Simulation summary

Compound & Space group & Functional & Volume [Å³ per atom] \\
\hline
Ga3AlBSb5 & R3m & PBEsol & 26.5 \\